Simulation summary

Compound & Space group & Case & Theory & Remark & Result & observed \\
\hline
baddeleyite-type titanium(IV) oxide & - & +3% biaxial (001) strain at constant perpendicular cell length & PET-MAD-S 1.6 (machine-learned potential) & - & lowest zone-center optical phonon frequency (negative if imaginary) 90.68 cm-1 & - \\
KO (dipotassium peroxide) & P-62m, hexagonal & - & r2SCAN & - & lowest zone-center optical phonon frequency (negative if imaginary) 108.9 cm-1 & - \\
Co2P2Y & I4/mmm, tetragonal & - & HSE12s & - & lowest zone-center optical phonon frequency (negative if imaginary) 152.8 cm-1 & - \\
AuCa3N & Pm-3m, cubic & +2.4% axial strain in the [001] direction & PBEsol & - & lowest zone-center optical phonon frequency (negative if imaginary) 64.29 cm-1 & - \\
Ga5N4Sb & Cm, monoclinic & - & PBEsol & - & lowest zone-center optical phonon frequency (negative if imaginary) 54.23 cm-1 & - \\
Al2GaN4Sc & P3m1, trigonal & +0.5% axial strain in the [0001] direction & PBEsol & - & lowest zone-center optical phonon frequency (negative if imaginary) 111.0 cm-1; average κ_L at 300 K 68.69 W/m-K; lattice contribution to the thermal conductivity normal to the c axis at 300 K 87.51 W/m-K; c-axis κ_lat at 300 K 31.07 W/m-K; Tr(κ_L)/3 at 300 K with zero isotopic mass variance 70.19 W/m-K & - \\
ZrPtSe2Te2 & P3m1 & - & r2SCAN+D3(BJ) & - & lowest zone-center optical phonon frequency (negative if imaginary) 27.13 cm-1 & - \\
Na3SbSe4 (sodium tetraselenoantimonate) & I-42m, tetragonal & - & PBEsol & - & lowest zone-center optical phonon frequency (negative if imaginary) 28.46 cm-1; mean electronic dielectric constant ε_∞ 4.377; directionally averaged long-wavelength refractive index 2.092; birefringence n_∥ − n_⊥ relative to the optic axis 0.082 & - \\
InN2Sc & I4_1/amd, tetragonal & - & PET-OMAD-S+D3(BJ) (machine-learned potential) & - & lowest zone-center optical phonon frequency (negative if imaginary) 148.4 cm-1; average κ_L at 300 K 10.87 W/m-K; lattice contribution to the thermal conductivity normal to the c axis at 300 K 11.26 W/m-K; c-axis κ_lat at 300 K 10.09 W/m-K; Tr(κ_L)/3 at 300 K with zero isotopic mass variance 10.88 W/m-K & - \\
Sc3SrZn2 & P4/mmm, tetragonal & - & PBEsol & - & lowest zone-center optical phonon frequency (negative if imaginary) 58.92 cm-1; ab-plane electron-phonon resistivity at 300 K 63.57 μΩ·cm; c-axis resistivity due to electron-phonon scattering at 300 K 130.0 μΩ·cm; electron-phonon coupling constant λ 0.599; 300 K electron mean free path 2.238 nm & - \\
CaAl2O4 (calcium monoaluminate) & Fd-3m, cubic & - & PBEsol & - & lowest zone-center optical phonon frequency (negative if imaginary) 229.4 cm-1; mean electronic dielectric constant ε_∞ 3.389; directionally averaged long-wavelength refractive index 1.841; birefringence n_∥ − n_⊥ relative to the optic axis 0.000 & CaAl2O4 (P21/c): refractive index 1.643 (at 589 nm, single value), size of the birefringence 0.02 (single crystal, at 589 nm) \\
HfTe4Ti & P2/m, monoclinic & - & r2SCAN+D3(BJ) & - & lowest zone-center optical phonon frequency (negative if imaginary) 72.48 cm-1 & - \\
MgSiAs2 (magnesium silicon arsenide) & Pna2_1, orthorhombic & - & MACE-MPA-0 (machine-learned potential) & - & lowest zone-center optical phonon frequency (negative if imaginary) 60.56 cm-1 & - \\
GaInTe3 & Cmc2_1, orthorhombic & +4.5% axial strain in the [100] direction & rVV10 & - & lowest zone-center optical phonon frequency (negative if imaginary) 21.07 cm-1 & - \\
AuTaF6 & P42/mcm & - & r2SCAN & - & lowest zone-center optical phonon frequency (negative if imaginary) -38.75 cm-1; mean electronic dielectric constant ε_∞ 2.739; directionally averaged long-wavelength refractive index 1.655; birefringence n_∥ − n_⊥ relative to the optic axis -0.007 & - \\
TiCuGeSi & P4/nmm & - & SevenNet-l3i5 (machine-learned potential) & - & lowest zone-center optical phonon frequency (negative if imaginary) 92.41 cm-1 & - \\
CdZn5Se2Te4 & P3m1 & - & Stillinger-Weber (force field) & - & lowest zone-center optical phonon frequency (negative if imaginary) 30.50 cm-1 & - \\
KAuCdS2 & P2/c & - & MACE-MPA-0 (machine-learned potential) & doubtful: it relaxed to a cell whose proportions differ from the given one's by over 8% & lowest zone-center optical phonon frequency (negative if imaginary) 26.97 cm-1 & - \\
Fe2Mn & Cmcm, orthorhombic & +1.2% (100) biaxial strain & MEAM (force field) & - & lowest zone-center optical phonon frequency (negative if imaginary) 81.09 cm-1 & - \\
Ge3RuY & I4mm, tetragonal & - & PBEsol & - & lowest zone-center optical phonon frequency (negative if imaginary) 100.2 cm-1 & - \\
NiPdTe4 & P2/m, monoclinic & applied [001]–[010] shear of +4.5% & r2SCAN+D3(BJ) & - & lowest zone-center optical phonon frequency (negative if imaginary) 69.28 cm-1 & - \\
Al3CuSi2Zr3 & P-62m, hexagonal & - & PET-MAD-S 1.6 (machine-learned potential) & - & lowest zone-center optical phonon frequency (negative if imaginary) 124.4 cm-1 & - \\
stannite-type Cu2GeHgS4 & - & -1% (110) biaxial strain & PET-OMAD-S (machine-learned potential) & - & lowest zone-center optical phonon frequency (negative if imaginary) 38.74 cm-1 & - \\
Na4ZnAs2 & R-3m & -2.4% biaxial strain in the (0001) plane & HSE06 & - & lowest zone-center optical phonon frequency (negative if imaginary) 41.66 cm-1 & - \\